- ordered InTe0.5Se0.5 (P-6m2), (0001) slab: r²SCAN surface energy 0.03 J/m²
- Ta3AlC (Cmcm), (130) surface: r²SCAN adsorption energy of F by r2SCAN -1.948 eV
- CdSnSbAs (Cc): r²SCAN shear modulus 23 GPa, Young's modulus 59 GPa
- manganese(III) oxychloride (MnOCl) (P2_1/m): r2SCAN+rVV10 density 3.58 g/cm³, energy above competing phases 54 meV/atom, cohesive energy 4.36 eV/atom
- Cd24Zn7NiO32 (Cm): r²SCAN (remark: the magnetic order is undecided) largest atomic moment 1.68 μB, magnetisation 0.03 T, lead of parallel spins over the best other order -1 meV per magnetic atom
- LiBiGe3Te5 (Cm): r²SCAN density 6.16 g/cm³, energy above competing phases 58 meV/atom, cohesive energy 2.93 eV/atom
- PrMgSi2 (I4_1/amd): r²SCAN bulk modulus 77 GPa
- Sr2Hf7O16 (R-3): r²SCAN density 8.92 g/cm³, energy above competing phases 4 meV/atom, cohesive energy 7.48 eV/atom
- nickel orthotitanate (Ni2TiO4) (P4_322): r²SCAN formation energy -2.03 eV per atom
- HgBe15Se8S8 (Fmm2): r2SCANh volume 16.3 Å³ per atom
- beta-As2Te3 (R-3m): r2SCAN+rVV10 density 6.24 g/cm³, energy above competing phases 17 meV/atom, cohesive energy 2.72 eV/atom [observed: As2Te3 (C2/m): cohesive energy = 2.64 eV per atom (heats of formation); As2Te3 (monoclinic, C2/m): density = 6.25 g/cm³]
- Sr4Hf3SnO12 (P-1), neutral Hf-site vacancy: r²SCAN change of the net moment by a vacancy 0.00 μB
- CaVO2 (R-3m): r2SCANh volume 11.5 Å³ per atom
- ordered Hg0.25Cd0.75Se (P-43m): r²SCAN electronic permittivity by r2SCAN 7.88
- PbHf24Ge7O64 (P-42m): r²SCAN density 9.55 g/cm³, energy above competing phases 23 meV/atom, cohesive energy 7.06 eV/atom
- ordered Ge0.75Si0.25 (P-4m2), Co replacing Ge: the study of a defect (r2SCAN, against HSE06's band edges) defect's formation energy in mid-gap, under the growth that favours it 2.64 eV, defect's formation energy in mid-gap on its cheapest site, under the growth that favours it 2.64 eV